Calculated properties

r2SCAN+rVV10 predicts that SrSHBr (space group P63mc) has a distance to the convex hull of 38 meV/atom, an atomisation energy per atom of 3.77 eV per atom and a mass density of 3.22 g/cm3.